DFT results

| crystal | symmetry | functional | remark | result |
|---|---|---|---|---|
| RbGd<sub>3</sub>O<sub>4</sub>F<sub>2</sub> | P-3, no. 147 | r2SCAN+rVV10 | the magnetic order is undecided | magnetic moment 0.70 μB/atom |
| Th<sub>3</sub>Bi<sub>4</sub> | I-43d, no. 220 | r²SCAN | - | formation energy -0.80 eV/atom |
| V<sub>2</sub>Be<sub>3</sub>B | P6<sub>3</sub>/mmc, no. 194 | r²SCAN | - | lowest plasma frequency of any direction 2.55 eV; highest plasma frequency of any direction 4.95 eV; root-mean-square Fermi velocity 3.04 10⁵ m/s; resistivity times mean free path 12.7 10⁻¹⁶ Ω m²; resistivity times mean free path, along the best axis 6.9 10⁻¹⁶ Ω m²; resistivity times mean free path, along the worst axis 21.9 10⁻¹⁶ Ω m² |
| CoFe2ReN4 | I-42m | r²SCAN | - | largest atomic moment 3.30 μB; magnetisation 1.26 T; size of the spin polarisation at Fermi level 100 %; lead of parallel spins over the best other order 16 meV per magnetic atom |
| Tl2SbF5 | Cmcm | r²SCAN | - | density 6.92 g/cm³; energy above competing phases -24 meV/atom; cohesive energy 3.64 eV/atom |
| Lu<sub>4</sub>Fe<sub>3</sub>O<sub>12</sub> | P1, no. 1 | r2SCAN+U | - | theoretical band gap 0.65 eV |
| CsHgF3 | P4/mmm | r²SCAN | - | density 6.68 g/cm³; energy above competing phases 46 meV/atom; cohesive energy 2.91 eV/atom |
| NaAlS<sub>2</sub> | R-3m, no. 166 | HSE | - | theoretical band gap 3.55 eV |
| Ra<sub>2</sub>SrTeO<sub>6</sub> | I4/m, no. 87 | GGA-PBEsol | - | volume 16.2 Å³/atom |
| Cs<sub>5</sub>AgTe<sub>2</sub>Se | Cccm, no. 66 | r²SCAN | - | theoretical band gap 1.85 eV |
| Li<sub>3</sub>Ni<sub>3</sub>In<sub>2</sub> | Pn-3m, no. 224 | r²SCAN | - | magnetic moment 0.00 μB/atom |
| TlGd<sub>3</sub>O<sub>6</sub> | C2/m, no. 12 | r²SCAN | - | volume 14.4 Å³/atom |
| PtSeS | Pca2<sub>1</sub>, no. 29 | HSE | - | theoretical least direct gap 2.20 eV; theoretical band gap with spin-orbit coupling 1.82 eV |
| Gd<sub>3</sub>Co<sub>8</sub>B<sub>6</sub> | Fmmm, no. 69 | r²SCAN | - | density 8.86 g/cm³; energy above competing phases 30 meV/atom; cohesive energy 5.52 eV/atom; states at Fermi level 0.21 per eV per atom |
| SrRh<sub>6</sub>Bi<sub>4</sub> | P-6m2, no. 187 | r²SCAN | - | volume 20.0 Å³/atom |
| Na<sub>3</sub>NdO<sub>3</sub> | Imma, no. 74 | r²SCAN | 4f moments left out | magnetic moment 0.00 μB/atom |
| MgCoNi | Amm2, no. 38 | r²SCAN | - | density 6.03 g/cm³; energy above competing phases 27 meV/atom; cohesive energy 3.77 eV/atom; states at Fermi level 0.63 per eV per atom |
| Cu<sub>2</sub>MgTe<sub>2</sub> | R-3m, no. 166 | r2SCAN+rVV10 | - | density 6.08 g/cm³; cohesive energy 3.33 eV/atom |
| Li2MnAlN4 | Pc | r²SCAN | - | formation energy -0.55 eV/atom |
| CsLaCdTe3 | Cmcm | r²SCAN | - | formation energy -1.39 eV/atom |
| LuNiB<sub>4</sub> | Cmmm, no. 65 | GGA-PBE | - | formation energy -0.55 eV/atom |
| Mn<sub>2</sub>F<sub>5</sub> | P2<sub>1</sub>, no. 4 | r2SCAN+U+rVV10 | - | magnetic moment 1.29 μB/atom |
| GdTiAsO6 | P312 | r2SCAN+U | - | formation energy -2.80 eV/atom |
| Ba<sub>5</sub>(BO<sub>3</sub>)<sub>3</sub>Cl | C222<sub>1</sub>, no. 20 | r²SCAN | - | volume 17.2 Å³/atom |